Simulation summary

| crystal | space group | system | method | remark | result |
|---|---|---|---|---|---|
| O5Ra4Sr | I4/m | - | PET-MAD-S 1.6 (machine-learned potential) | - | cell volume per atom 22 Å³ per atom |
| NbRuSi2 | P4/nmm | - | r2SCAN meta-GGA | - | cell volume per atom 15 Å³ per atom |
| Cu2SrTe2 | I4/mmm | -1.2% uniaxial strain along [100] | HSE06 hybrid DFT | - | lowest zone-center optical phonon frequency (negative if imaginary) 48.66 cm^-1 |
| Ge6SSe3Te2 | Pmm2 | - | r2SCAN meta-GGA | doubtful | c 12.96 Å |
| MgTi | Cmme | - | DFT-LDA | - | heat of formation 0.0 eV/atom |
| HfZr2Cu | P4/mmm | - | DFT (PBEsol) | - | elastic tensor component C13 96.81 GPa; elastic tensor component C33 154.2 GPa; elastic tensor component C44 66.14 GPa; Drude plasma energy ħω_p averaged over directions 3.638 eV; free-carrier plasma energy in the ab plane 3.847 eV; ρ0λ within the basal plane 13.74 10⁻¹⁶ Ω m² |
| FeMnMo2 | F-43m | - | HSE06 hybrid DFT | doubtful | heat of formation 0.4 eV/atom |
| As4BeMgSn2 | I-42m | - | rVV10 | - | lowest zone-center optical phonon frequency (negative if imaginary) 70.72 cm^-1 |
| AgCdY2 | P4/mmm | +2.4% biaxial strain in the (001) plane | mBEEF | - | average DOS within approximately ±0.2 eV of the Fermi level 0.692 states/eV per atom; average vF 4.300 10⁵ m/s; avg. in-plane stress (+ = tension) 2.298 GPa |
| Ba2Sr2Ag | P4/mmm | - | DFT (PBEsol) | - | K0 16 GPa |
| InPd7 | I4/mmm | +1% uniaxial strain along [100] | HSE06 hybrid DFT | - | cell volume per atom 15 Å³ per atom |
| PtSe3TaTe | Cm | - | rVV10 | - | heat of formation -0.4 eV/atom |